First-principles data

LDA on rescaled PBEsol geometries gives the step edge parallel to [010] between (100) terraces of Ni in Fm-3m, #225 (unreconstructed, one layer high) (remark: the same calculation in r2SCAN+rVV10 missed its lab check) an edge energy per length divided by that of the step parallel to [011] of 1.37 and a line energy of an isolated step (extrapolated from terraces 5.2 to 12.1 Å wide) of 123.6 meV/Å.